Simulation summary

Si replacing Ga (Si$_{Ga}$) in Ga$_2$Pd$_3$Ba [P6/mmm] (substitution level 1/12) was studied in DFT-r2SCAN, where its density of states within about 0.4 eV of the Fermi energy equals 0.351 states/eV per atom.
Co$_2$LuGe$_2$ [I4/mmm] was studied in DFT-HSE06, where its density of states within about 0.4 eV of the Fermi energy equals 0.241 states/eV per atom.